Simulation summary

| Formula | System | Method | Remark | Lowest eigenvalue of the elastic dipole tensor in charge state 0 (positive for lattice expansion) [eV] | P$_{2}$ (q = 0), elastic dipole tensor eigenvalue with P$_{1}$ ≤ P$_{2}$ ≤ P$_{3}$ (positive for expansion) [eV] | P$_{1}$ in the 0 charge state (elastic dipole principal values ordered P$_{1}$ ≥ P$_{2}$ ≥ P$_{3}$, positive for dilatation of the crystal) [eV] |
|---|---|---|---|---|---|---|
| CuAu-I ordered In$_{0.5}$Ga$_{0.5}$As | substitutional vanadium on the gallium site, atomically ordered alloy, global-minimum geometry for each charge state q | r²SCAN | not checked against measurements | -0.3 | 0.7 | 0.7 |